When PbCd7Cl12F6 (P312) is calculated with r2SCAN, the calculated band-gap energy is 2.1 eV. We ran r2SCANh on Mg6Zn8Ti9O32 (R-3m) and found that its V/N is 11 Å3/atom. We ran r2SCAN+rVV10 on InGa3S5 (P1) and found that its ΔEf is -0.8 eV atom⁻¹. When CsIr3O6 (P-31m) is calculated with r2SCAN (remark: the magnetic order is undecided), the maximum magnetic moment on an individual atom is 0.11 μB, the μ0M is 0.04 T, the modulus of the electron spin polarization P(EF) is 33 % and the energy of the lowest non-ferromagnetic order relative to the ferromagnetic state is 0.0 meV per magnetic atom.